formula	space group	method	ΔEf [eV/atom]	lab value
chalcopyrite CuInSe2	I-42d	MACE-MPA-0 (machine-learned potential)	-0.45	formation enthalpy = -200 kJ/mol
GaBSb2	R3m	DFT (PBE)	0.28	-